* clean TiN (100) facet, reaction Co(CO)3(NO) → Co(CO)3* + NO*, A = 1.16 nm², P = 10 Pa: transition-state theory on optB88-vdW//r2SCAN+rVV10 (remark: r2SCAN+rVV10 missed its lab check on sticking probabilities; its electronic state is in doubt; the adsorbed molecule has a nearly broken bond; the saddle may be that of another motion; with estimated vibrations) log10 of the forward rate constant from the adsorbed state (s⁻¹) at 250 °C 3.0
* clean W(110) surface, tetrakis(dimethylamido)hafnium adsorbed on a full inhibitor layer of butylsilane (bound by SiH3(nBu) → SiC4H11* + ½ H2; 4.7 per nm²), surface cell area 1.48 nm²: rev-vdW-DF2//r2SCAN+rVV10 (remark: not checked against measurements) adsorption energy for molecular (undissociated) adsorption, negative if favourable -0.54 eV
* methylated a-SiO2 (SiOCH model) with 2.8 Si-CH3 and 1.4 OH per nm², reaction O-H* + Ni(dmap)2 → O-Ni(dmap)* + Hdmap (Ni(dmap)2 = bis(1-dimethylamino-2-propoxo)nickel), surface cell area 1.45 nm²: r2SCAN+rVV10 (remark: one patch of a glass that a learned potential made; the slab may have a lower form) zero-point energy correction to the transition-state energy relative to the separated reactants -0.08 eV
* hydroxylated monoclinic HfO2(-111) slab with a terminal OH density of 2.3 nm⁻² and a bridging OH density of 2.3 nm⁻², reaction MoO2Cl2 → MoO2Cl* + Cl* at a full inhibitor layer of butanethiol (bound by BuSH + OH* → C4H9S* + H2O; 3.8 per nm²), A = 1.31 nm², P = 10 Pa: transition-state theory on HSE06-D3(BJ)//r2SCAN+rVV10 (remark: not checked against measurements; from a constrained structure, not a true saddle; the top may be a constrained point on the way into the layer; the top of the way in, as none of the reaction's own was located; with estimated vibrations) log10 of the forward rate constant from the adsorbed state (s⁻¹) at 400 °C 5.6